DFT results

We ran LAK on TiSi2-type TiGe2 (a shortest, b intermediate, c longest) (remark: not checked against measurements) and found that its Fermi surface area summed over both spins is 21.7 Å⁻², its mean Fermi velocity is 7.55 ×10⁵ m/s and its density of states at the Fermi level is 0.321 states/(eV atom).
We ran PBEsol on B2 OsSi (remark: not checked against measurements) and found that its Fermi surface area summed over both spins is 19.6 Å⁻², its mean Fermi velocity is 12.2 ×10⁵ m/s and its density of states at the Fermi level is 0.137 states/(eV atom).
When Al3Pt2 (P-3m1, No. 164) is calculated with r2SCAN (remark: not checked against measurements), the Fermi surface area summed over both spins is 17.8 Å⁻², the mean Fermi velocity is 10.8 ×10⁵ m/s and the density of states at the Fermi level is 0.166 states/(eV atom).
When MgAu2Ga (P63/mmc) is calculated with r²SCAN with spin–orbit coupling (remark: not checked against measurements), the Fermi surface area summed over both spins is 20.7 Å⁻², the mean Fermi velocity is 11.6 ×10⁵ m/s and the density of states at the Fermi level is 0.209 states/(eV atom).
When rock salt HfN (Fm-3m, No. 225) is calculated with RPBE (remark: not checked against measurements), the Fermi surface area summed over both spins is 45.5 Å⁻², the mean Fermi velocity is 11.0 ×10⁵ m/s and the density of states at the Fermi level is 0.321 states/(eV atom).
We ran HSE06 on Rh5Y (P6/mmm, No. 191) (remark: not checked against measurements; the lattice has imaginary phonons at 295 K in one or more functionals) and found that its Fermi surface area summed over both spins is 42.3 Å⁻², its mean Fermi velocity is 6.15 ×10⁵ m/s and its density of states at the Fermi level is 0.816 states/(eV atom).
We ran RPBE on Cu2La (P6/mmm, No. 191) (remark: not checked against measurements) and found that its Fermi surface area summed over both spins is 26.0 Å⁻², its mean Fermi velocity is 5.80 ×10⁵ m/s and its density of states at the Fermi level is 0.638 states/(eV atom).
When InCd3 (Pm-3m, No. 221) is calculated with RPBE (remark: not checked against measurements; the lattice has imaginary phonons at 295 K in one or more functionals), the Fermi surface area summed over both spins is 31.9 Å⁻², the mean Fermi velocity is 13.9 ×10⁵ m/s and the density of states at the Fermi level is 0.381 states/(eV atom).
When AlNbRu2 (Fm-3m, No. 225) is calculated with r²SCAN with spin–orbit coupling (remark: not checked against measurements; it has a gap in HSE06, so may be no metal), the Fermi surface area summed over both spins is 1.37 Å⁻², the mean Fermi velocity is 3.60 ×10⁵ m/s and the density of states at the Fermi level is 0.0353 states/(eV atom).
When Os2LaSi2 (I4/mmm, No. 139) is calculated with r2SCAN (remark: not checked against measurements), the Fermi surface area summed over both spins is 19.0 Å⁻², the mean Fermi velocity is 5.87 ×10⁵ m/s and the density of states at the Fermi level is 0.413 states/(eV atom).
When Laves phase Cu3Mg2Si is calculated with LAK (remark: not checked against measurements), the Fermi surface area summed over both spins is 20.9 Å⁻², the mean Fermi velocity is 8.80 ×10⁵ m/s and the density of states at the Fermi level is 0.211 states/(eV atom).
When In (I4/mmm, No. 139) is calculated with LAK (remark: not checked against measurements), the Fermi surface area summed over both spins is 41.8 Å⁻², the mean Fermi velocity is 17.5 ×10⁵ m/s and the density of states at the Fermi level is 0.397 states/(eV atom).
We ran r²SCAN with spin–orbit coupling on PbRh (P6/mmm, No. 191) (remark: not checked against measurements; the lattice has imaginary phonons at 295 K in one or more functionals) and found that its Fermi surface area summed over both spins is 19.3 Å⁻², its mean Fermi velocity is 7.70 ×10⁵ m/s and its density of states at the Fermi level is 0.364 states/(eV atom).
We ran RPBE on FeB-type TiSi (Pnma, No. 62) (remark: not checked against measurements) and found that its Fermi surface area summed over both spins is 9.80 Å⁻², its mean Fermi velocity is 3.58 ×10⁵ m/s and its density of states at the Fermi level is 0.267 states/(eV atom).
We ran HSE06 on CsCl-type AuMg (remark: not checked against measurements) and found that its Fermi surface area summed over both spins is 34.6 Å⁻², its mean Fermi velocity is 15.9 ×10⁵ m/s and its density of states at the Fermi level is 0.242 states/(eV atom).
When W2N (I41/amd, No. 141) is calculated with PBEsol (remark: not checked against measurements; the lattice has imaginary phonons at 295 K in one or more functionals), the Fermi surface area summed over both spins is 37.6 Å⁻², the mean Fermi velocity is 5.36 ×10⁵ m/s and the density of states at the Fermi level is 0.563 states/(eV atom).